Simulation summary

Q: What does rMS-RPBEl give for MgCN2 (Pnma) (at 6 GPa)?
A: The volume is 10.3 Å3/atom.